Simulation summary

r2SCAN gives tantalum niobium oxide (Ta2NbO8) (C2/m) a mean Li half-cell voltage on discharge to 0.05 V of 0.99 V, a Li storage capacity down to 0.05 V of 736 mAh/g and a relative volume change upon reaction with lithium down to 0.05 V of 68 %.
r2SCAN gives Cu4Ti3O8 (P2/c) a mean Li half-cell voltage on discharge to 0.05 V of 0.97 V, a Li storage capacity down to 0.05 V of 816 mAh/g and a relative volume change upon reaction with lithium down to 0.05 V of 60 %.